Calculations on Sr3PbO4 (space group Pm-3m) with SevenNet-0 (machine-learned potential) yield an E_f of -2.32 eV/atom.
With TM, we obtain for Sr2SnO4 (strontium tin oxide) (space group P4_2/ncm, No. 138) (remark: doubtful: it includes the strain energy of another functional's geometry) an E_f of -2.56 eV/atom.
With PBEsol, we obtain for TiMn4Te4 (space group I4/m) (remark: doubtful) an E_f of -0.19 eV/atom.
With HSE06, we obtain for Sc4Pd4SnPb intermetallic (space group P4/m, No. 83) an E_f of -0.99 eV/atom.
Calculations on Zr4Se3Te5 (space group Pm, No. 6) with MS0 (remark: doubtful: it includes the strain energy of another functional's geometry) yield an E_f of -1.11 eV/atom.
With PET-MAD-S 1.6 (machine-learned potential), we obtain for Mg5Rh4Pt intermetallic (space group P4/mmm, No. 123) an E_f of -0.58 eV/atom.
Calculations on Cs2CeI6 (cesium cerium iodide) (space group Fm-3m, No. 225) with PBEsol+D3 (remark: doubtful: it includes the strain energy of another functional's geometry) yield an E_f of -1.75 eV/atom.
Calculations on AgNiPd3Sn intermetallic (space group R3m, No. 160) with PET-OMat-S (machine-learned potential) yield an E_f of -0.08 eV/atom.
With LDA, we obtain for Co3NiO8 (cobalt nickel oxide) (space group R-3m, No. 166) (remark: doubtful: it includes the strain energy of another functional's geometry) an E_f of -1.21 eV/atom.
Calculations on GaAlSb2 (gallium aluminum antimonide) (space group C222, No. 21) with rev-vdW-DF2 yield an E_f of 0.03 eV/atom.
Calculations on ZrMo2Ga4 intermetallic (space group I4/mmm, No. 139) with PBEsol yield an E_f of -0.34 eV/atom.
With r2SCAN, we obtain for TiSiSb (space group P4/nmm, No. 129) an E_f of -0.48 eV/atom.